orthorhombic Pca2₁ Hf0.5Zr0.5O2, (111) film at +1% biaxial strain, one quasi-random Hf16Zr16O64 cell, single domain, axis 1 the long one and 3 along the polarization as counted from fluorite | r2SCAN (remark: not checked against measurements) | elastic constant C11: 334 GPa | elastic constant C22: 394 GPa | elastic constant C33: 389 GPa | elastic constant C23: 123 GPa | elastic constant C13: 91 GPa | elastic constant C12: 123 GPa
3C-SiC in No. 216, O(C)–V(Si), 3C polytype, charge +1, spin 3/2, about C3v symmetry, nucleus: Si with 4 C at 1.84 to 1.89 Å, 1.84 Å from the atom with the most spin, mean of 6 alike | DD-PBE0 on HSE06 geometries (remark: a state with opposed spins is lower; not HSE06's ground state) | net unpaired spin inside the atomic Voronoi polyhedron: 0.012 electrons
polar orthorhombic (Pca21) Hf0.5Zr0.5O2 with Si on 9.38% of the cation sites, stress-free, one quasi-random Zr15Hf14Si3O64 cell | r2SCAN+rVV10 | Si effective coordination number: 4.8 | mean bond length around Si: 1.752 angstrom | Hf effective coordination number: 6.3 | mean bond length around Hf: 2.110 angstrom | Zr effective coordination number: 6.4 | mean bond length around Zr: 2.131 angstrom
monoclinic HfO2, Li(Hf) defect, net spin 3 μB at charge +2 and 2 μB at charge +1 | HSE06 (remark: the same atoms are lower as another defect; the spin is unsure; from an extrapolated curve; such values missed their lab check) | Franck–Condon relaxation energy in charge state +2 after a vertical transition from charge state +1: 1.02 eV | S (q = +2, from the q = +1 geometry): 32
w-ZnO with 4.17% Si and 4.17% compensating vacancies on the cation sublattice, stress-free, one quasi-random Zn44Si2O48 cell, single domain | HSE06 (remark: the same calculation in r2SCAN+rVV10 missed its lab check) | piezoelectric tensor component d33: 9.8 pm/V | piezoelectric tensor component d31: -4.8 pm/V | piezoelectric tensor component d15: -10.0 pm/V | clamped-film piezoelectric coefficient d33,f along c: 5.44 pm/V
excess hydrogen atom in a-Mo2C, in one cell, at the most stable site, with nearby atoms Mo 1.88, Mo 2.01, Mo 2.11, Mo 2.12 Å away, without zero-point energy | PBEsol on rescaled r2SCAN geometries (remark: not checked against measurements; a learned potential made the glass) | dissolution energy per atom from gaseous H2 at the most stable site: -0.30 eV
amorphous In-Ga oxide (In:Ga = 1:2), In atom (neighbours O at 2.03, 2.04, 2.20, 2.22 and 2.30 Å; H at 2.19 Å; nearest metal Ga at 3.07 Å; 2.19 Å from the defect) at an O vacancy holding two H (charge +1; as two H on metals; the missing O was bonded to 1 In and 2 Ga; nearest metals Ga at 1.8 Å, In at 2.4 Å, In at 3.1 Å, Ga at 3.3 Å and Ga at 3.4 Å) | HSE06 on r2SCAN geometries (remark: a learned potential made the glass; this method's Ga and In couplings were 30 to 70% too small in two measured radicals; the isotropic part lacks core polarization; this form is never the stable one in HSE06) | A_iso(¹¹⁵In): -90.0 MHz | principal value of A(¹¹⁵In) with the smallest magnitude: -75.0 MHz | ¹¹⁵In hyperfine coupling tensor principal component (intermediate in magnitude): -92.0 MHz | ¹¹⁵In A-tensor principal value (largest by absolute value): -102 MHz
C at an interstitial position in the asymmetric Σ33 interface between (-2 -13 5)- and (-3 -3 2)-faced bcc Mo grains, 33.6° misorientation, site ranked 72 of 76 from the most stable by a learned potential, 0.72 solute atoms per nm² | r2SCAN + Landauer transport (remark: this method missed its lab check on pure metals' clean boundaries) | change in specific resistance relative to the clean grain boundary: 0.030 fΩ m² | specific resistance: 0.868 fΩ m² | mean probability of electron backscattering into the (-2 -13 5) grain for incidence from that grain: 51.7 % | mean probability of electron backscattering into the (-3 -3 2) grain for incidence from that grain: 51.0 % | ballistic Landauer conductance per unit area: 0.5911 ×10¹⁵ S/m²
freestanding (001)-oriented Hf0.5Zr0.5O2 thin film 6 cation layers thick, cut from the ferroelectric orthorhombic Pca2_1 phase, polar axis c, Hf and Zr in alternate planes, 1×2 cell, with 2 × (OH⁻ added on the positive face and H⁺ added on the negative face), doped with 2 N for O and 1 O vacancy per 53 Å² cell, dopants in the middle layers | r2SCAN+rVV10 (remark: not checked against measurements; includes the doped film's leaving its phase) | mean number of cations bound to N: 4 | mean N bond distance: 2.115 angstrom | avg. N partial charge (Bader): -1.66 e | distance between the two closest N atoms: 5.14 angstrom | closest N-to-O-vacancy distance: 3.94 angstrom | mean change in the vectors of bonds distant from the dopant sites: 0.35 angstrom
polar orthorhombic (Pca21) HfO2 with Ce on 25% of the cation sites, stress-free, one quasi-random Hf24Ce8O64 cell | r2SCAN+rVV10 | average volume per cation: 35.17 Å^3 | mean anion polar displacement (fluorite reference): 0.238 angstrom
an isolated pair of neutral V and Ba atoms, lowest electronic state found, spin-unrestricted | scalar-relativistic r2SCAN | ⟨S²⟩ at 0.7 Å: 0.75 | ⟨S²⟩ at 0.8 Å: 0.76 | ⟨S²⟩ at 0.9 Å: 0.76 | ⟨S²⟩ at 1 Å: 0.76 | ⟨S²⟩ at 1.1 Å: 0.76 | ⟨S²⟩ at 1.2 Å: 3.76
(2×2)-O/Ru(0001) with 1/4 ML of O at hcp sites, reaction SiH3(NiPr2) → SiH3* + NiPr2* (dissociative adsorption), 1.01 nm² cell | rev-vdW-DF2//r2SCAN+rVV10 (remark: r2SCAN+rVV10 missed its lab check on barriers; a barrierless path may exist) | transition-state energy relative to the adsorbed state: 0.64 eV | apparent activation energy (TS relative to the separated reactants): -0.72 eV
In-Ga-Zn oxide (amorphous, 1:1:2 metal atomic ratio), O atom (bonded to 2 Ga and 2 Zn; 2.51 Å from the defect) at interstitial H (charge -1; as H on metal; nearest metals Zn at 1.7 Å, Ga at 1.7 Å, Zn at 2.9 Å, Zn at 3.0 Å and In at 3.3 Å) | LAK on r2SCAN geometries (remark: such values missed their lab check; a learned potential made the glass; usually not the lowest form at this charge; includes a lasting rearrangement of the glass) | oxygen-17 quadrupolar coupling C_Q: 2.56 MHz
reaction SeI2(g) + e⁻ → SeI(g) + I⁻(g) | ωB97M-V//ωB97X-D3(BJ) (remark: not checked against measurements) | Eth (thermochemical, 0 K): -1.53 eV
zinc blende Si0.5Ge0.5, V(Si) defect, an ordered alloy, net spin 2 μB at charge -2 and 1 μB at charge -3 | r2SCAN (remark: the spin is unsure; one charge would lose its carrier to a band; the carrier changes its orbital on the way; from an extrapolated curve; such barriers missed their lab check, and real ones can be far lower) | height of the crossing point above the initial-state minimum in the configuration coordinate diagram, electron capture at q = -2: 0.12 eV
the reaction AlCpCl2* → AlCpCl* + Cl* on Al/Ir-terminated IrAl(110) | harmonic transition-state theory on optB88-vdW//rev-vdW-DF2 (remark: the same calculation in rev-vdW-DF2 missed its lab check on barriers; the saddle has no imaginary mode on a rigid slab) | lg(k_fwd/s⁻¹) at 200 °C: 8.2 | lg(k_fwd/s⁻¹) at 300 °C: 8.9 | lg(k_fwd/s⁻¹) at 400 °C: 9.5 | log10 of the reverse rate coefficient in s⁻¹ per surface site at 300 °C, for unit coverages of the reacting species: 9.0 | reactive sticking coefficient at 300 °C (log10): 0.0
gas-phase electron-impact dissociative ionization e + PH2Cl → PH2⁺ + Cl + 2e | ωB97M-V//ωB97X-D3(BJ) (remark: not checked against measurements) | Eth (thermochemical, 0 K): 13.06 eV
Mo-decorated Σ9 (221)[1-10] symmetric tilt grain boundary in fcc Cu, substituting for Cu, 2.61 solute atoms per nm² | PBEsol + Landauer transport (remark: the same calculation in r2SCAN missed its lab check on pure metals' clean boundaries; what a magnetic solute adds depends strongly on the functional; the functionals differ on the solute's moment; may not be converged; its magnetic state is unsure) | change in specific resistance relative to the clean grain boundary: 0.757 fΩ m² | specific resistance: 1.00 fΩ m² | electron reflection coefficient R (mean): 53.4 % | ballistic Landauer conductance per unit area: 0.5318 ×10¹⁵ S/m²
InGaZnO4 (amorphous), O atom (bonded to 1 Ga and 2 Zn; to 2 Ga and 2 Zn without the defect; 2.27 Å from the defect) at an O vacancy holding one H (charge +1; as H on metal; the missing O was bonded to 1 In, 1 Ga and 2 Zn; nearest metals Zn at 2.1 Å, Ga at 2.1 Å, In at 2.1 Å, Zn at 2.3 Å and Zn at 3.3 Å) | LAK on r2SCAN geometries (remark: such values missed their lab check; a learned potential made the glass; the sign means little, as η is near 1) | oxygen-17 quadrupolar coupling C_Q: 3.94 MHz
SiO2(101) surface in the α-cristobalite phase with a silanol number of 4.9 OH/nm² (single silanols), etch step (*O)3SiBr + HCl(g) → (*O)3SiCl + HBr(g) (HCl replacing Br), 1.63 nm² cell | transition-state theory on HSE06-D3(BJ)//r2SCAN+rVV10 with a ωB97M-V cluster correction (remark: r2SCAN+rVV10 missed its lab check on barriers) | decadic logarithm of the barrier-crossing frequency per vacant site in s⁻¹ from the gas at 1 Torr and 25 °C: -27.3 | decadic logarithm of the barrier-crossing frequency per vacant site in s⁻¹ from the gas at 1 Torr and 250 °C: -14.6 | decadic logarithm of the barrier-crossing frequency per vacant site in s⁻¹ from the gas at 1 Torr and 600 °C: -7.7 | log10 of the forward rate constant (s⁻¹) at 25 °C, starting from the adsorbed reactant: -24.5 | log10 of the forward rate constant (s⁻¹) at 250 °C, starting from the adsorbed reactant: -8.6 | log10 of the forward rate constant (s⁻¹) at 600 °C, starting from the adsorbed reactant: -0.2
amorphous In-Ga-Zn oxide (In:Ga:Zn = 2:2:1), O atom (bonded to 1 In and 2 Ga; 3.85 Å from the defect) at interstitial H (charge +1; as a hydroxyl; nearest metals Zn at 2.5 Å, Zn at 2.7 Å, Ga at 2.8 Å, In at 2.8 Å and In at 2.9 Å) | r2SCAN (remark: such values missed their lab check; a learned potential made the glass) | oxygen-17 quadrupolar coupling C_Q: 5.13 MHz | electric-field-gradient (EFG) asymmetry η: 0.26
2H-WSe2, As(W) defect | G0W0 from r2SCAN + r2SCAN+rVV10 relaxation energies (remark: not converged with the cell's size; not checked against measurements) | transition level ε(0/-1) measured from the VBM: 0.58 eV
In-Ga-Zn oxide (amorphous, 5:1:6 metal atomic ratio), Zn atom (neighbours O at 1.88, 1.93, 1.98 and 2.07 Å; nearest metal Zn at 2.74 Å; 4.34 Å from the defect) at interstitial H (charge 0; as H on metal; nearest metals Zn at 1.7 Å, Zn at 2.0 Å, Zn at 2.5 Å, In at 2.6 Å and Zn at 3.0 Å) | HSE06 on r2SCAN geometries (remark: a learned potential made the glass; the structure isn't a minimum in HSE06; the isotropic part lacks core polarization; this form is never the stable one in HSE06) | A_iso(⁶⁷Zn): -11.5 MHz | smallest-magnitude principal value of the ⁶⁷Zn hyperfine tensor: -7.1 MHz | principal ⁶⁷Zn HFCC (middle in magnitude): -12.8 MHz | principal ⁶⁷Zn hyperfine coupling constant of largest magnitude: -14.5 MHz
amorphous Ga-Zn-O with Ga:Zn = 2:1, O atom (bonded to 3 Ga at 1.81 to 1.90 Å), defect-free, quenched sample 1 | LAK on r2SCAN geometries (remark: such values missed their lab check; a learned potential made the glass) | oxygen-17 quadrupolar coupling C_Q: 5.63 MHz
Ta(110) with a terrace Br coverage of 3.3 nm⁻², etch step *TaBr3 + *Br → TaBr4(g) (the Ta is an adatom, and takes Br from the terrace), 1.23 nm² cell | RPBE//r2SCAN+rVV10 (remark: not checked against measurements; its electronic state is in doubt) | surface reaction energy before product desorption: 0.31 eV
clean (110) facet of W, reaction MoO2Cl2 → MoO2Cl* + Cl* at a full inhibitor layer of aniline (bound by aniline → C6H6N* + ½ H2; 2.0 per nm²), 1.48 nm² cell | optB88-vdW//r2SCAN+rVV10 (remark: not checked against measurements) | adsorbed-product state energy with respect to the isolated reactants: -4.44 eV
BCl3 adsorbed on a free monolayer of MoS2, coverage 0.72 per nm², intact | RPA+rSE@PBEsol//r2SCAN+rVV10 (remark: not checked against measurements) | E_ads (negative for stable adsorption): -0.35 eV
N at the coincidence interface of Mo(110) with O-terminated α-quartz SiO2(0001), one solute atom per 1.19 nm², matched at 17:6 surface cells, rotated by 4.7°, SiO2 strained by -0.9% and -4.3% | r2SCAN (remark: not checked against measurements; an idealized interface, with no sites tried inside the SiO2; the partner has distorted) | segregation energy from interstitial solution in bulk molybdenum to the energetically most favourable site (negative if bound): -1.70 eV
product complex of the gas-phase ligand exchange ScCp3 + Al(CH3)3 → Sc(CH3)Cp2 + Al(CH3)2Cp, singlet | ωB97X-D3(BJ) | r_Sc–C (bond cleaved in the reaction): 4.40 angstrom | Mayer bond order of the Sc–C bond broken in the reaction: 0.00 | r_Al–C (bond cleaved in the reaction): 2.08 angstrom | Mayer bond order of the Al–C bond broken in the reaction: 0.67 | d(Sc–C) for the bond formed by the reaction: 2.45 angstrom | Mayer bond index of the Sc-C bond that the reaction creates: 0.52
association equilibrium [WO2F4]²⁻ + HF ⇄ [WOF5(OH)]²⁻ in aqueous medium | r2SCAN-D4/SMD//B3LYP-D4 with 12 explicit outer waters (remark: not checked against measurements, and ωB97M-V/SMD's mean absolute error on binding constants is 1.8 log units) | decadic logarithm of Keq at 25 °C: -8.9
gas-phase reaction TiCl3(OAc) → TiCl3 + OAc | a collision-limit estimate on ωB97M-V//PBE0-D3(BJ) (remark: not checked against measurements) | log10 of the upper-bound first-order rate constant (s⁻¹) in the high-pressure limit at 200 °C: -22.2 | log10 of the upper-bound first-order rate constant (s⁻¹) in the high-pressure limit at 300 °C: -15.0 | log10 of the upper-bound first-order rate constant (s⁻¹) in the high-pressure limit at 400 °C: -10.0
amorphous Ga-Zn-O with Ga:Zn = 1:5, Zn atom (bonded to 4 O at 1.94 to 2.00 Å), defect-free, quenched sample 1 | r2SCAN with semicore states (remark: such values missed their lab check; a learned potential made the glass) | QCC C_Q for Zn-67: -11.7 MHz